DFT results

At the PBE+D3(BJ) level, trigonal MoWS3Te (No. 156) (+1.5% biaxial strain in the (0001) plane) shows a calculated band gap of 0.0 eV.
According to HSEsol, rhombohedral GaInSc2O6 (No. 146) has a calculated band gap of 5.3 eV.
According to DFT-PBE, Pt4AlTlP3I3 (P3m1) (-4.5% uniaxial strain along [0001]) (remark: doubtful: it relaxed to a cell whose proportions differ from the given one's by over 8%) has a volume of 23 Å³/atom.
According to PET-OMat-S (machine-learned potential), GaAl5P3Sb3 (Cm) has a bulk modulus of 58 GPa.
At the DFT-PBE level, cubic ZnLi (No. 221) shows an energy of formation of -0.1 eV/atom.
At the PET-OMat-S (machine-learned potential) level, CoNiF4 (Cmmm) shows a volume of 12 Å³/atom.
At the DFT-PBE level, a 2D sheet of SnHfSe2S2 (-0.8% uniaxial strain in its plane, at right angles to a shortest lattice vector) shows a transverse strain in the plane of 0.185 %.
At the rev-vdW-DF2 level, VMoSeTe3 (P-3m1) shows a net moment of 0.1 μB/atom.
At the PET-OMat-S (machine-learned potential) level, cubic SnAgLi2 (No. 216) shows an energy of formation of -0.4 eV/atom.
According to DFT-PBE, trigonal Zn2SSe (No. 156) has a density of 4.587 g/cm³, a mean distance to the nearest neighbour of 2.396 Å, a lattice constant a of 3.948 Å, a lattice constant c of 25.93 Å and a mean distance from the Zn site to its 4 nearest neighbours of 2.423 Å.
In experiments on unstrained FeSi (phase not stated), the saturation moment per atom is 0.1 μB (5 K, disordered alloy, per Fe atom, magnetisation measurements). According to DFT-PBEsol, cubic FeSi (No. 198) (on the lattice of RuSi) has a net moment of 0.5 μB/atom.
At the PBE+U level, monoclinic VBiZn4O8 (No. 12) shows a volume of 12 Å³/atom.
Experimentally, CdP2 (phase not stated) has a band gap of 2.02 eV. According to HSE06@PBE, tetragonal CdP2 (No. 98) has a calculated band gap of 1.4 eV.
At the LDA+SOC level, a 2D sheet of W2S3Se shows a calculated band gap of 1.5 eV.
According to RPBE, HfMoN2 (P-3m1) has a lowest optical phonon at the zone centre (negative if imaginary) of 139.3 cm⁻¹.
According to DFT-PBEsol, tetragonal Ti2CO2 (No. 119) (at 6 GPa) has a calculated band gap of 0.6 eV.
Experimentally, unstrained NaI (Fm-3m) has a density of 3.67 g/cm³. At the DFT-PBEsol level, NaCl-type NaI (+0.8% biaxial strain in the (110) plane) shows a density of 3.775 g/cm³, a mean distance to the nearest neighbour of 3.199 Å, a shortest distance from Na to its first shell of neighbours of 3.199 Å, a longest distance from Na to its first shell of neighbours of 3.222 Å and a strain normal to the (110) plane of -0.626 %.
At the DFT-PBEsol level, InAl3N4 (P3m1) (at 5 GPa) shows a hole mass (harmonic mean over directions) of 0.726 m_e.
According to DFT-r2SCAN, cubic PtRbCsI6 (No. 216) has a mean electron mass of 0.38 m_e.
According to r2SCAN+D3(BJ), trigonal SnSSe (No. 156) (+1.2% biaxial strain in the (0001) plane) has a lattice constant a of 3.788 Å, a lattice constant c of 30.11 Å, a density of 5.099 g/cm³, a mean distance to the nearest neighbour of 2.645 Å, a shortest distance from Sn to its first shell of neighbours of 2.606 Å and a longest distance from Sn to its first shell of neighbours of 2.702 Å.
At the DFT-PBE level, tetragonal CdMgTe2 (No. 122) shows a calculated smallest direct gap of 1.447 eV.
According to DFT-PBE, triclinic Sn2Si4CGe5 (No. 1) (remark: doubtful: it relaxed to a cell whose proportions differ from the given one's by over 8%) has an energy of formation of 0.2 eV/atom.
At the DFT-PBEsol level, orthorhombic Al4PAs2Sb (No. 25) (remark: doubtful) shows a hole mass (harmonic mean over directions) of 0.244 m_e.
According to optB88-vdW, rhombohedral InScN2 (No. 166) (+3% uniaxial strain along [0001]) (remark: doubtful) has a mean electron mass of 0.22 m_e.